compound; space group; case; method; result
cubic ZrTiZn4; F-43m; (001) biaxial strain, ε∥ = +2.25%, ε⊥ = 0; r2SCAN meta-GGA; "average distance from each atom to its closest neighbor 2.720 Å; distance from titanium to the closest atom in its first coordination shell 2.999 Å; maximum first-shell Ti–neighbour separation r_max 3.174 Å"
cubic Ti3Cu; Pm-3n; at the lattice parameters of Ti3Au; r2SCAN meta-GGA; "average distance from each atom to its closest neighbor 2.617 Å; Cu-site bond length averaged over the 12 nearest neighbours 2.843 Å"
rhombohedral Al5P3BiSb; R3m; +1.8% shear, axes [1-100] and [0001]; r2SCAN meta-GGA; "average distance from each atom to its closest neighbor 2.454 Å; distance from bismuth to the closest atom in its first coordination shell 2.623 Å; maximum first-shell Bi–neighbour separation r_max 2.724 Å"
Rb2Ga2SiGe; P-6m2; +3% biaxial strain in the (0001) plane, other dimensions held; HSE06 hybrid DFT; "average distance from each atom to its closest neighbor 2.952 Å; distance from germanium to the closest atom in its first coordination shell 2.511 Å; maximum first-shell Ge–neighbour separation r_max 2.511 Å"
hexagonal CaSiTeO6; P-6c2; under uniaxial strain of +4.5% in the [0001] direction, other dimensions fixed; r2SCAN meta-GGA; "average distance from each atom to its closest neighbor 1.892 Å; distance from tellurium to the closest atom in its first coordination shell 1.927 Å; maximum first-shell Te–neighbour separation r_max 1.927 Å"
SrScCuTe3; Cmcm; on the lattice of BaScCuTe3; r2SCAN meta-GGA; "average distance from each atom to its closest neighbor 2.822 Å; Sr-site bond length averaged over the 10 nearest neighbours 3.619 Å"
Ni4MgSb; C2/m; on the lattice of Ni4ZnSb; r2SCAN meta-GGA; "average distance from each atom to its closest neighbor 2.547 Å; Mg-site bond length averaged over the 12 nearest neighbours 2.606 Å"
BaPb2O3; Imma; on the lattice of BaSn2O3; HSE06 hybrid DFT; "average distance from each atom to its closest neighbor 2.245 Å; Pb-site bond length averaged over the 3 nearest neighbours 2.181 Å"
tetragonal BeCdGe2As4; I-4; under uniaxial strain of +2% in the [001] direction, other dimensions fixed; HSE06 hybrid DFT; "average distance from each atom to its closest neighbor 2.389 Å; distance from germanium to the closest atom in its first coordination shell 2.451 Å; maximum first-shell Ge–neighbour separation r_max 2.481 Å"
1T-VSe2; P-3m1; +1.6% biaxial strain in the (0001) plane, other dimensions held; r2SCAN+D3(BJ); "average distance from each atom to its closest neighbor 2.503 Å; distance from selenium to the closest atom in its first coordination shell 2.503 Å; maximum first-shell Se–neighbour separation r_max 2.503 Å"
GaAlN2; Pmmn; +4.5% shear strain between [010] and [001]; r2SCAN meta-GGA; "average distance from each atom to its closest neighbor 2.035 Å; distance from gallium to the closest atom in its first coordination shell 2.060 Å; maximum first-shell Ga–neighbour separation r_max 2.118 Å"
ScRhGe; P-62m; on the lattice of ScCuGe; r2SCAN meta-GGA; "average distance from each atom to its closest neighbor 2.598 Å; Rh-site bond length averaged over the 12 nearest neighbours 2.823 Å"
monoclinic Al6SbAs5; Cm; at the lattice parameters of Ga6SbAs5; r2SCAN meta-GGA; "average distance from each atom to its closest neighbor 2.463 Å; Al-site bond length averaged over the 4 nearest neighbours 2.508 Å"
hexagonal Rh3Zn; P63/mmc; at the lattice parameters of Cu3Zn; r2SCAN meta-GGA; "average distance from each atom to its closest neighbor 2.544 Å; Rh-site bond length averaged over the 12 nearest neighbours 2.564 Å"
Mg2VN3; C2/c; on the lattice of Mg2TaN3; r2SCAN meta-GGA; "average distance from each atom to its closest neighbor 1.952 Å; V-site bond length averaged over the 5 nearest neighbours 1.976 Å"
monoclinic Ba2SrCaS4; P2/m; under uniaxial strain of +2.25% in the [100] direction, other dimensions fixed; HSE06 hybrid DFT; "average distance from each atom to its closest neighbor 3.043 Å; distance from sulfur to the closest atom in its first coordination shell 2.979 Å; maximum first-shell S–neighbour separation r_max 3.214 Å"
cubic MgTiAuZn; F-43m; at the lattice parameters of MgZrAuZn; r2SCAN meta-GGA; "average distance from each atom to its closest neighbor 2.865 Å; Ti-site bond length averaged over the 8 nearest neighbours 2.865 Å"
PtIn2; Fm-3m; -; r2SCAN meta-GGA; "average distance from each atom to its closest neighbor 2.775 Å; average distance from In to its 4 nearest neighbors 2.775 Å"
orthorhombic Ga2Al2N3P; Cmm2; (001) biaxial strain, ε∥ = +1.5%, ε⊥ = 0; r2SCAN meta-GGA; "average distance from each atom to its closest neighbor 2.013 Å; distance from phosphorus to the closest atom in its first coordination shell 2.213 Å; maximum first-shell P–neighbour separation r_max 2.244 Å"
rhombohedral InGa5ScSb7; R3m; at the lattice parameters of InGa5AlSb7; r2SCAN meta-GGA; "average distance from each atom to its closest neighbor 2.658 Å; Sc-site bond length averaged over the 4 nearest neighbours 2.796 Å"
K2BiO3F; I4mm; on the lattice of K2NbO3F; HSE06 hybrid DFT; "average distance from each atom to its closest neighbor 2.204 Å; Bi-site bond length averaged over the 6 nearest neighbours 2.048 Å"
Ge7Si; Cm; +2.25% shear strain between [100] and [010]; r2SCAN meta-GGA; "average distance from each atom to its closest neighbor 2.426 Å; distance from germanium to the closest atom in its first coordination shell 2.403 Å; maximum first-shell Ge–neighbour separation r_max 2.465 Å"
orthorhombic V3MoSi2; Fmm2; at the lattice parameters of Ta3MoSi2; r2SCAN meta-GGA; "average distance from each atom to its closest neighbor 2.578 Å; V-site bond length averaged over the 15 nearest neighbours 2.990 Å"
hexagonal Hf4InAl; P-6m2; at the lattice parameters of Sc4InAl; r2SCAN meta-GGA; "average distance from each atom to its closest neighbor 2.912 Å; average distance from the Hf site to its first coordination shell 3.192 Å"